LiMnInCl4 (P21/m) by r²SCAN+U+rVV10 shifted to the HSE06 gap → n(589 nm) at 6° from the a axis 1.96, refractive index at 589 nm for light polarized along b 1.96, refractive index approximately perpendicular to (001) at a wavelength of 589 nm 2.03
Sr3FeMoO7 (I4mm) by r²SCAN+U shifted to the HSE06 gap → refractive index at 589 nm (E ⊥ c) 2.37, refractive index at 589 nm for light polarized along c 2.46
Ag5BiSe4 (C2/m) by r²SCAN shifted to the HSE06 gap → refractive index at 589 nm for light polarized along b 4.03, n(589 nm) at 41° from c 4.29, n(589 nm) at 27° from the a axis 4.63
Al3O4F (Cc) by r²SCAN shifted to the HSE06 gap → n(589 nm) at 15° from c 1.64, n(589 nm) at 35° from the a axis 1.66, refractive index at 589 nm for light polarized along b 1.66
Bi2MgTiO6 (P4mm) by r²SCAN shifted to the HSE06 gap → refractive index at 589 nm (E ⊥ c) 2.52, refractive index at 589 nm for light polarized along c 2.32
CdMn2TiO6 (R3) by r²SCAN+U shifted to the HSE06 gap → refractive index at 589 nm (E ⊥ c) 3.82, refractive index at 589 nm for light polarized along c 3.27
CuMoF6 (I4/mmm) by r²SCAN+U shifted to the HSE06 gap → refractive index at 589 nm (E ⊥ c) 1.64, refractive index at 589 nm for light polarized along c 1.52
Li2AgCl3 (Fdd2) by r²SCAN shifted to the HSE06 gap → n (E ∥ a, λ = 589 nm) 1.70, refractive index at 589 nm for light polarized along b 1.70, refractive index at 589 nm for light polarized along c 1.69
Na2BiCrF8 (Cmmm) by r²SCAN+U shifted to the HSE06 gap → n (E ∥ a, λ = 589 nm) 1.57, refractive index at 589 nm for light polarized along b 1.50, refractive index at 589 nm for light polarized along c 1.57
Li4Sc3PuS8 (R-3m) by r²SCAN shifted to the HSE06 gap → refractive index at 589 nm (E ⊥ c) 3.00, refractive index at 589 nm for light polarized along c 2.44
CuPtO2 (Pmna) by r²SCAN shifted to the HSE06 gap → n (E ∥ a, λ = 589 nm) 3.21, refractive index at 589 nm for light polarized along b 2.98, refractive index at 589 nm for light polarized along c 2.94
Ba3YInS6 (R-3c) by r²SCAN+rVV10 shifted to the HSE06 gap → refractive index at 589 nm (E ⊥ c) 2.40, refractive index at 589 nm for light polarized along c 2.51
Rb2Se (Pnma) by r²SCAN+rVV10 shifted to the HSE06 gap → n (E ∥ a, λ = 589 nm) 2.01, refractive index at 589 nm for light polarized along b 2.00, refractive index at 589 nm for light polarized along c 2.03
Bi2Te2Se (P2_1/m) by r²SCAN shifted to the HSE06 gap + SOC → 589 nm index of refraction with vibration direction approximately normal to (100) 3.28, refractive index at 589 nm for light polarized along b 4.07, n(589 nm) at 4° from c 4.69
RbNaOs2O8 (C2/m) by r²SCAN shifted to the HSE06 gap → n(589 nm) at 40° from the a axis 1.54, refractive index at 589 nm for light polarized along b 1.64, n(589 nm) at 39° from c 1.89
Ba3NbP3O (Pnma) by r²SCAN+rVV10 shifted to the HSE06 gap → n (E ∥ a, λ = 589 nm) 2.88, refractive index at 589 nm for light polarized along b 4.11, refractive index at 589 nm for light polarized along c 3.82